First-principles data

SCAN gives Be₂Ge₂P₃Sb (C2) a formation enthalpy of -0.20 eV per atom.

DFT-LDA gives the Nb-Rh compound NbRh₅ (Cmmm) (+1.2% biaxial strain in the (001) plane) a calculated VBM–CBM gap of 0.00 eV.

DFT-LDA gives BiAlO₂S (P4mm) a c13 of 71.61 GPa, a c33 of 140.8 GPa, a c44 of 38.58 GPa, a Poisson's ratio ν_H in the Hill approximation of 0.296, a polycrystalline longitudinal sound velocity of 5.410 km s⁻¹ and an isotropic aggregate V_S of 2.914 km s⁻¹.

MACE-MPA-0 (machine-learned potential) predicts that TaPt (Pmma) (-1% uniaxial strain along [001]) has an average volume per atom of 16.4 A^3/atom.

DFT (PBEsol) gives calcium tin telluride (CaSnTe₂) (R3̄m) a bulk modulus B_0 of 43 GPa.

r2SCAN meta-GGA predicts that the Ca-Ag-Al-Ga compound Ca₂Ag₆AlGa₃ (P6̄m2) has an average volume per atom of 19.8 A^3/atom.

DFT (PBEsol) gives eta-AuSn4 (Ccce) (+1.6% biaxial strain in the (010) plane, other dimensions held) (remark: without LO-TO splitting) a highest optical phonon frequency at Γ of 130 cm^-1.

r2SCAN meta-GGA gives HfTa2MoO6 (R3) (remark: without LO-TO splitting) a highest optical phonon frequency at Γ of 611 cm^-1.